r2SCAN meta-GGA gives the Σ29 (423)[11-2] symmetric tilt grain boundary in diamond-cubic Ge (remark: a lower structure may exist; may depend on the cell's size) a minimum Ge-Ge distance of 2.37 Å.